First-principles data

crystal; system; functional; length of the Mo–F bond that is cleaved in the reaction [Å]; molybdenum-fluorine bond order from Mayer analysis for the bond that the reaction breaks; d(Mo–Si) for the bond formed by the reaction [Å]; MBO of the Mo–Si bond that forms in the reaction; d(Si–F) for the bond formed by the reaction [Å]; MBO of the Si–F bond that forms in the reaction
the reactant complex of the gas-phase insertion MoF5 + SiF2 → Mo(SiF3)F4; doublet; ωB97X-D3(BJ); 2.08; 0.40; 3.11; 0.06; 1.88; 0.53